Calculated properties

Formula; Space group; System; Theory; Result
ZnSnN2 (zinc tin nitride); R3m; +1.5% biaxial strain in the (11-20) plane; PBE; "strain-induced change in total energy 4.409 meV/atom; mean in-plane stress σ∥ (positive = tensile) 3.446 GPa"
Ga3N2P; P3m1; -3% biaxial strain in the (0001) plane; PET-OMAD-S (machine-learned potential); cell volume per atom 13 Å³/atom
ordered MoSe0.5Te1.5; P3m1; -; PBE+D3(BJ); harmonic average of the effective mass of holes over crystal directions 1.716 m_e
Cu2CoSnS4 (copper cobalt tin sulfide); Fmm2; +2% biaxial strain in the (001) plane, other dimensions held; PBEsol; magnetic moment per atom 0.0 Bohr magnetons per atom